{"formula": "NbRu2Sn", "sg": "I4/mmm", "xc": "DFT (r2SCAN)", "main component Vzz of the EFG tensor at Ru [×10²¹ V/m²]": 1.51, "EFG asymmetry parameter η at the Ru site": 0.00, "absolute value of the nuclear quadrupole coupling constant of ruthenium [MHz]": 16.8, "max. NQR freq. (Ru) [MHz]": 5.05, "main component Vzz of the EFG tensor at Nb [×10²¹ V/m²]": -0.63, "EFG asymmetry parameter η at the Nb site": 0.00}
{"formula": "C2K3O6", "sg": "Pnnm", "xc": "DFT (r2SCAN)", "main component Vzz of the EFG tensor at C [×10²¹ V/m²]": 3.10, "EFG asymmetry parameter η at the C site": 0.00}
{"formula": "Ca4MgAl3", "sg": "Pbcm", "xc": "DFT (r2SCAN)", "E_f [eV atom⁻¹]": -0.24}
{"formula": "BaGa2Sn2", "sg": "I4/mmm", "xc": "DFT (r2SCAN)", "Fermi-level DOS projected onto Ba 5d orbitals (per eV per Ba atom)": 0.35, "Fermi-level DOS projected onto Ga 4s orbitals (per eV per Ga atom)": 0.095, "Fermi-level DOS projected onto Ga 4p orbitals (per eV per Ga atom)": 0.33, "Fermi-level DOS projected onto Sn 5s orbitals (per eV per Sn atom)": 0.049, "Fermi-level DOS projected onto Sn 5p orbitals (per eV per Sn atom)": 0.18}